Q: What does r²SCAN give for Li2AgPO4 (I-42m)?
A: The enthalpy of formation is -2.17 eV atom⁻¹.

Q: What does HSE give for Al3PSb2 (P3m1) (remark: doubtful: it includes the strain energy of another functional's geometry)?
A: The enthalpy of formation is -0.35 eV atom⁻¹.